{"formula": "NbCl5/Cu(111), clean surface", "case": "intact molecule, surface coverage 1.14 nm^-2", "xc": "r2SCAN+rVV10", "remark": "this method missed its lab check", "E_ads (negative for stable adsorption) [eV]": -2.19}